According to a dielectric-dependent hybrid+SOC, the junction between barium zirconate and BaZrxSn1−xO3 (x = 0.75), (001) orientation, at the in-plane lattice constant of BaZr0.5Sn0.5O3 (remark: this method failed a lab check: barrier for electrons) has an electron barrier from the first layer into the second of 0.242 eV.

At the r²SCAN level, SnZn2Zr [P4_2/mmc] shows a net magnetic moment of 0.00 μB per atom.

According to r²SCAN+rVV10, P63/mmc Ru(0001) on Aea2 Si2CN4(100) (remark: this method failed a lab check: work of separation) has a work of separation of 2.04 J/m².

According to HSE06+SOC, the junction between In0.9375Al0.0625As0.6875Sb0.3125 and In0.0625Al0.25Ga0.6875As0.1875Sb0.8125, (001) orientation, at the in-plane lattice constant of GaSb has an electron barrier from the first layer into the second of 0.726 eV, a hole barrier from the first layer into the second of -0.117 eV, a computed first layer's gap of 0.119 eV and a computed second layer's gap of 0.728 eV.

According to r²SCAN+rVV10, Fd-3m SrPd2(110) on I41/amd HfSiO4(101) has a shortest distance across of 2.43 Å and an interface dipole of 0.242 eV.

According to r²SCAN+rVV10, fcc copper(100) covered by cubic NiMnSb(100) has a work of separation of 2.79 J/m², a shortest distance across of 2.19 Å and a contact potential of -0.832 eV.

According to HSE06+SOC, Hg0.25Mg0.75S0.875Te0.125/GaAs0.125P0.375Sb0.5 on InP(110) (remark: this method failed a lab check: barrier for electrons) has an electron barrier from the first layer into the second of 0.155 eV.

At the HSE06+SOC level, the junction between In0.25Ga0.75As0.8125P0.1875 and gallium arsenide, (001) orientation, at the in-plane lattice constant of GaAs shows an electron barrier from the first layer into the second of 0.132 eV, a hole barrier from the first layer into the second of 0.00669 eV, a computed first layer's gap of 1.17 eV and a computed second layer's gap of 1.30 eV.

According to r²SCAN+rVV10, monoclinic ditellurium pentoxide (001) covered by fcc platinum(111) has a shortest distance across of 2.06 Å and an interface dipole of -0.234 eV.

According to r²SCAN+rVV10 with HSE06 band edges, hexagonal hafnium(0001) on an orthorhombic bismuth indate (100) substrate (remark: this method failed a lab check: a barrier's change between two metals on one substrate) has an electron barrier of 1.95 eV and a hole barrier of 1.89 eV.

At the r²SCAN+rVV10 with HSE06 band edges level, Fm-3m MgO(100) on R-3m NaScO2(10-14) shows a valence offset (film less substrate) of -0.0308 eV and a conduction offset (film less substrate) of 0.875 eV.

According to r²SCAN, La4PS3 [I4/mmm] has a bulk modulus of 82 GPa.

At the r²SCAN+rVV10 level, tetragonal silver aluminum selenide (110) covered by bcc tantalum(110) shows a shortest distance across of 2.60 Å and an interface dipole of 0.665 eV.

At the r²SCAN+rVV10 with HSE06 band edges level, C49 zirconium disilicide (001) on an orthorhombic platinum dioxide (010) substrate (remark: this method failed a lab check: a barrier's change between two metals on one substrate) shows an electron barrier of 0.890 eV and a hole barrier of 1.22 eV.

According to r²SCAN+rVV10 with HSE06 band edges, a vertical molybdenum disulfide/Sb2Te2Se heterostructure of monolayers has an electron barrier from the lower sheet into the upper of 0.338 eV.

At the r²SCAN+rVV10 with HSE06 band edges level, chalcopyrite magnesium germanium phosphide (110) with a monoclinic gallium(III) selenide (010) overlayer shows a valence offset (film less substrate) of -0.329 eV and a conduction offset (film less substrate) of -0.359 eV.

At the r²SCAN level, zircon-type ScPO4 [I41/amd] shows a smallest cell that fits GaN(0001) within 2% of 219 Å² and a strain at the best simple match to GaN(0001) of 4.8 %.

According to r²SCAN+rVV10 with HSE06 band edges, fcc copper(110) on a hexagonal aluminum nitride (11-20) substrate (remark: this method failed a lab check: a barrier's change between two metals on one substrate) has an electron barrier of 3.01 eV and a hole barrier of 2.63 eV.

At the r²SCAN+rVV10 level, orthorhombic CaNb2O4(010) covered by tetragonal titanium aluminide (101) (remark: this method failed a lab check: work of separation) shows a work of separation of 0.965 J/m².

According to r²SCAN+rVV10, orthorhombic strontium zirconate (010) covered by tetragonal Ga2AsP(100) [zincblende (110)] has a work of separation of 1.00 J/m², a shortest distance across of 1.97 Å and an interface dipole of 2.13 eV.

According to r²SCAN+rVV10, pyrite-type ruthenium ditelluride (110) covered by tetragonal Ti5Te4(100) has a shortest distance across of 2.16 Å and an interface dipole of -0.859 eV.

According to r²SCAN+rVV10, cubic MgRh2O4(100) covered by rhombohedral CuRhO2(01-12) has a work of separation of 1.85 J/m², a shortest distance across of 1.93 Å and an interface dipole of -0.257 eV.

According to r²SCAN+rVV10, fcc copper(100) covered by orthorhombic Ru5Si3(010) has a work of separation of 3.50 J/m², a shortest distance across of 2.35 Å and a contact potential of -0.0797 eV.

At the r²SCAN+rVV10 with HSE06 band edges level, cubic calcium sulfide (100) with a trigonal SrMg2Sb2(0001) overlayer shows a valence offset (film less substrate) of 2.20 eV and a conduction offset (film less substrate) of 0.101 eV.

At the r²SCAN level, NbTi3C4 [Pm-3m] shows a net magnetic moment of 0.00 μB per atom.

According to r²SCAN+rVV10, cubic FeNi3(100) covered by B2 TiRe(100) has a work of separation of 5.05 J/m², a shortest distance across of 2.34 Å and a contact potential of -0.0752 eV.

At the r²SCAN+rVV10 level, antiperovskite Na3OCl(100) covered by tetragonal molybdenum dioxide (001) shows a shortest distance across of 1.86 Å and an interface dipole of 2.53 eV.

At the r²SCAN+rVV10 level, trigonal GST(0001) covered by monoclinic CuAl(001) shows a shortest distance across of 2.54 Å and an interface dipole of 0.00193 eV.

At the r²SCAN+rVV10 with HSE06 band edges level, orthorhombic Rb2P3(111) with a cubic barium stannate (100) overlayer shows a valence offset (film less substrate) of -2.38 eV and a conduction offset (film less substrate) of -1.15 eV.

According to HSE06+SOC, Zn0.3125Mg0.6875Se0.3125Te0.6875/Zn0.3125Mg0.6875Te on MgS0.3125Te0.6875(001) has an electron barrier from the first layer into the second of 0.236 eV, a hole barrier from the first layer into the second of -0.141 eV, a computed first layer's gap of 2.43 eV and a computed second layer's gap of 2.53 eV.

According to r²SCAN+rVV10 with HSE06 band edges, aragonite-type neodymium orthoborate (100) with a silica(101) [P4_12_12] overlayer, lattice match 2 (remark: 4f levels left out) has a valence offset (film less substrate) of -1.22 eV and a conduction offset (film less substrate) of -0.0856 eV.

According to r²SCAN+rVV10 with HSE06 band edges, cubic SiGe(110) with a trigonal BaMg2P2(0001) overlayer, lattice match 2 has a valence offset (film less substrate) of -0.978 eV and a conduction offset (film less substrate) of -0.229 eV.